Simulation summary

Task: estimate the r2SCAN with HSE06 band edges result for Sb on W's site in WO3 (Pbcn) (in the growth that favours it most).
Answer: defect formation energy at mid-gap 1.59 eV

Task: estimate the r2SCAN+rVV10 result for NaAuI6 (P-1).
Answer: Vzz(Au) 10.1 ×10²¹ V/m² and asymmetry parameter η of the Au EFG tensor 0.36

Q: What does HSE06 with spin–orbit coupling give for SrSnTa2O7 (I-4m2)?
A: The a-axis Seebeck coefficient αa (undoped, T = 600 K) is -495 uV/K.

Q: What does r2SCAN with HSE06 band edges give for a carbon-on-oxygen substitution in alpha-pentalithium aluminate (on the 8c site with fractional coordinates (0.01, 0.51, 0.75)) (remark: further charges may be stable)?
A: The E(4+/2+) - E_VBM is 1.43 eV and the E_CBM - E(4+/2+) is 5.20 eV.

Task: estimate the HSE06 with spin–orbit coupling result for negative charge carriers (e⁻) in Ba2CaPd3O6 (Fmmm).
Answer: Seebeck coefficient at 600 K and a carrier concentration of 1e+18 cm⁻³ -786 uV/K, Seebeck coefficient at 600 K and a carrier concentration of 1e+19 cm⁻³ -588 uV/K, Seebeck coefficient at 600 K and a carrier concentration of 1e+20 cm⁻³ -389 uV/K and Seebeck coefficient at 600 K and a carrier concentration of 1e+21 cm⁻³ -189 uV/K

Task: estimate the r2SCAN+rVV10 with HSE06 band edges result for orthorhombic FeSe2(101) with a hexagonal CuScO2(11-22) overlayer.
Answer: VBO (CuScO2 − FeSe2) -0.20 eV and CBO (CuScO2 − FeSe2) 1.90 eV

Q: What does r²SCAN give for Rh2IrSe6 (C2/m)?
A: The Vzz(Ir) is 9.91 ×10²¹ V/m², the asymmetry parameter η of the Ir EFG tensor is 0.50, the size of the Ir NMR quadrupolar coupling CQ is 195 MHz and the maximum iridium nuclear quadrupole resonance (NQR) frequency is 102 MHz.

Q: What does r2SCAN+rVV10 give for the 193Ir Mössbauer spectrum of CsCdIrBr6 (P312)?
A: The quadrupole splitting ΔEQ of Ir is 0.21 mm/s, the Vzz(Ir) is 1.38 ×10²¹ V/m² and the asymmetry parameter η of the Ir EFG tensor is 0.00.